Q: What does GGA-PBEsol give for AgLiS in #67?
A: The static dielectric constant κ is 8.8.

Q: What does GGA-PBEsol give for MgZnSSe in R3m (at 1 GPa)?
A: The static dielectric constant κ is 8.3.

Q: What does r²SCAN give for SiGe2S6 in #43?
A: The static dielectric constant κ is 6.0.

Task: estimate the GGA-PBEsol result for SrIBr in #62.
Answer: static dielectric constant κ 11.0

Q: What does r2SCAN+D3(BJ) give for CaKRbH4 in #107?
A: The static dielectric constant κ is 10.1.

Q: What does r2SCAN+D3(BJ)-ATM give for LaCsS2O8 in #164?
A: The static dielectric constant κ is 6.5.

Q: What does GGA-PBEsol give for SrRa2S3 in #71?
A: The static dielectric constant κ is 15.6.

Q: What does r²SCAN give for CaBO3 in P1?
A: The static dielectric constant κ is 7.3.

Task: estimate the r²SCAN result for Bi4O7 in #2 (under biaxial strain of +3% in the (100) plane).
Answer: static dielectric constant κ 42.2

Task: estimate the GGA-PBEsol result for GaYN2 in #115.
Answer: static dielectric constant κ 13.4

Q: What does r²SCAN give for NbNa7O6 in #146?
A: The static dielectric constant κ is 12.4.

Task: estimate the GGA-PBEsol result for K2AgNbO4 in I-4.
Answer: static dielectric constant κ 7.5